Computed values

Q: What does r2SCAN+rVV10 give for C28H14Cl2N4 in P-1?
A: The zz component of the Cl electric-field-gradient tensor in its principal axis system is 36.5 ×10²¹ V/m², the Cl-site field-gradient asymmetry parameter is 0.17, the Cl quadrupolar coupling magnitude is 72.2 MHz and the highest nuclear quadrupole resonance frequency of chlorine is 36.3 MHz.

Task: estimate the DFT-r2SCAN result for La3CoSi2 (lanthanum cobalt silicide) in Pnma.
Answer: magnetization M 0.00 μ_B/atom